Calculated properties

rutile SnO2 [P42/mnm], P on Sn's site, in the growth that favours it most by r2SCAN with HSE06 band edges (remark: further charges may be stable) → defect formation energy at mid-gap 1.77 eV
(1 0 0) BaZnOS surface [Cmcm], outermost layer BaZnOS, subsurface BaZnOS, from the bulk band edges by HSE → E_vac − E_VBM 5.0 eV